Calculated properties

Calculations on the aqueous equilibrium [NbO(OH)4(H2O)]⁻ + C3H4O4 ⇌ [NbO(C3H2O4)(OH)2(H2O)]⁻ + 2 H2O (ligand, in any protonation state: malonate) with ωB97M-V/SMD//B3LYP-D4 with 12 explicit outer waters (remark: not checked against measurements, and ωB97M-V/SMD's mean absolute error on binding constants is 1.8 log units) yield a log10 of the equilibrium constant at 25 °C of 10.3 and a standard Gibbs energy of reaction at 25 °C of -58.6 kJ/mol.
With HSE06 on r2SCAN geometries, we obtain for an O atom (bonded to 2 In and 1 Ga at 1.92 to 2.13 Å) in amorphous multicomponent oxide with In, Ga and Zn cations in a mole ratio of 10:1:1 (melt-quench model no. 2, without defects) (remark: such values missed their lab check; a learned potential made the glass) a quadrupole coupling C_Q of ¹⁷O of 5.17 MHz.